First-principles data

1. alpha-Al2O3, La–La defect pair (La(Al)–La(Al)): hybrid DFT (HSE06) transition level ε(+2/+1) measured from the VBM 0.53 eV, transition level ε(+2/+1) measured down from the CBM 7.58 eV, transition level ε(+1/0) measured from the VBM 1.07 eV, transition level ε(+1/0) measured down from the CBM 7.04 eV, transition level ε(0/−1) measured from the VBM 8.04 eV, transition level ε(0/−1) measured down from the CBM 0.07 eV
2. Ti3Pt5 [Ibam], (101) surface, ending in TiPt over TiPt3: DFT (r2SCAN) work function 4.68 eV
3. orthorhombic CuCrSnS4 [Imma], (110) facet, top layer half a layer of Cu, then S, from the bulk band edges: hybrid DFT (HSE06) EA 4.75 eV
4. monoclinic Zn4MnS5 [Cm], (510) facet, top layer Zn4MnS5, then Zn4MnS5: DFT (r2SCAN) mean surface energy γ 0.57 J/m², directionally averaged mean tensile surface stress f 0.2 N/m
5. RbNaLi6Si2O8 [C2/m], (20-3) surface, ending in Li (out of Li2Si) over Rb0.5O2 (out of RbNaLi2O6), O, LiSi (out of Li2Si), Li (out of Li2Si), Rb0.5NaLi2O4 (out of RbNaLi2O6), O, LiSi (out of Li2Si) and Li2Si: DFT (r2SCAN) energy of filled surface states above the top of the valence band 0.59 eV, unoccupied surface-state depth (Ec − Ess) 1.89 eV, average surface stress (fxx + fyy)/2 (positive in tension) 0.2 N/m
6. pyrite-type SiN2, O replacing N: r²SCAN with HSE06 band edges N_unpaired (q = +1) 0.00, N_unpaired (q = 0) 1, N_unpaired (q = -1) 0.00
7. tetragonal BaSe3 [P-421m], Cl replacing Se, Wyckoff 4e, x = 0.19, y = 0.69, z = 0.48: r²SCAN+rVV10 with HSE06 band edges N_unpaired (q = +1) 0.00, N_unpaired (q = 0) 1, N_unpaired (q = -1) 0.00
8. Cu2SiSeS2 [Imm2], interstitial H, in the growth that favours it most: r²SCAN with HSE06 band edges defect formation energy at the valence band maximum (q = +1) 1.27 eV, defect formation energy at the valence band maximum (q = -1) 2.38 eV
9. triclinic ordered Sb2Se2.625S0.375 [P-1], S monovacancy, Wyckoff position 2i (0.12, 0.81, 0.3), at the chemical potential limit that most favours the defect: r²SCAN+rVV10 with HSE06 band edges (remark: further charges may be stable) defect formation energy at mid-gap 0.94 eV
10. rhombohedral Bi2MnTe4 [R-3m], (0001) facet, top layer Te, then Bi, from the bulk band edges: r²SCAN+rVV10 EA 4.03 eV
11. Ti5Ga3 [P63/mcm], (10-11) surface, ending in Ga over Ti and Ti: DFT (r2SCAN) average surface stress (fxx + fyy)/2 (positive in tension) 0.5 N/m
12. orthorhombic Zn2SiO5 [Imm2], (110) facet, top layer half a layer of O, then ZnO, from the bulk band edges: hybrid DFT (HSE06) EA 3.29 eV